1. gas-phase ligand substitution of MoBr4 with SiH3N(CH3)2, giving Mo(N(CH3)2)Br3 and releasing SiH3Br: PBE0-D3(BJ)//ωB97X-D3(BJ) (remark: not checked against measurements) ΔrH(298 K) -24.3 kJ/mol
2. gas-phase ligand-exchange reaction HfF4 + SiCl4 → HfClF3 + SiCl3F: r2SCAN-D4//ωB97X-D3(BJ) (remark: not checked against measurements) ΔrH(298 K) -31.9 kJ/mol
3. gas-phase ligand exchange BHBr2 + BH3 → BH2Br + BH2Br: ωB97M-V//ωB97X-D3(BJ) (remark: not checked against measurements) ΔrH(298 K) -11.9 kJ/mol, ΔG of reaction at 100 °C and 1 bar -16.5 kJ/mol, ΔG of reaction at 200 °C and 1 bar -17.7 kJ/mol, ΔG of reaction at 300 °C and 1 bar -18.8 kJ/mol, ΔG of reaction at 400 °C and 1 bar -19.9 kJ/mol
4. gas-phase abstraction Ir(MeCp)(chd) + Cl → Ir(cyclo[CH2CHCHCHCHCH])(MeCp) + HCl, chd: 1,3-cyclohexadiene: PBE0-D3(BJ)//ωB97X-D3(BJ) (remark: the same calculation in ωB97M-V missed its lab check on transition metals' reaction enthalpies) ΔrH(298 K) -61.9 kJ/mol
5. the gas-phase ligand exchange Rh(hfac)(CO)2 + AlH(CH3)2 → RhH(CO)2 + Al(hfac)(CH3)2, hfac: hexafluoroacetylacetonate: ωB97M-V//ωB97X-D3(BJ) (remark: not checked against measurements) ΔrH(298 K) -91.7 kJ/mol, ΔG of reaction at 100 °C and 1 bar -96.8 kJ/mol, ΔG of reaction at 200 °C and 1 bar -98.6 kJ/mol, ΔG of reaction at 300 °C and 1 bar -100.5 kJ/mol, ΔG of reaction at 400 °C and 1 bar -102.5 kJ/mol
6. gas-phase oxidative-addition pathway from Co(CH2CHCH2)(CO)2 + SiH2Cl2 to Co(CH2CHCH2)(SiH2Cl)Cl(CO)2: ωB97M-V//ωB97X-D3(BJ) (remark: this method missed its lab check on transition metals' reaction enthalpies; a species has a lower, rearranged form; the path may end in a higher isomer of the product) ΔrH(298 K) 5.0 kJ/mol, ΔG of reaction at 100 °C and 1 bar 73.6 kJ/mol, ΔG of reaction at 200 °C and 1 bar 92.2 kJ/mol, ΔG of reaction at 300 °C and 1 bar 110.7 kJ/mol, ΔG of reaction at 400 °C and 1 bar 129.1 kJ/mol
7. the gas-phase oxidative addition Ir(acac)(cod) + CH3OH → IrH(CH3O)(acac)(cod), acac: acetylacetonate, cod: 1,5-cyclooctadiene: ωB97M-V//ωB97X-D3(BJ) (remark: this method missed its lab check on transition metals' reaction enthalpies; a species has a lower, rearranged form) ΔrH(298 K) 29.7 kJ/mol, ΔG of reaction at 100 °C and 1 bar 91.6 kJ/mol, ΔG of reaction at 200 °C and 1 bar 108.7 kJ/mol, ΔG of reaction at 300 °C and 1 bar 125.6 kJ/mol, ΔG of reaction at 400 °C and 1 bar 142.4 kJ/mol
8. gas-phase conversion of Ta(CH3O)2F3 to Ta(CH3O)3F2 via protonolysis by CH3OH with release of HF: PW6B95-D3(BJ)//ωB97X-D3(BJ) (remark: the same calculation in ωB97M-V missed its lab check on transition metals' reaction enthalpies) ΔrH(298 K) 24.1 kJ/mol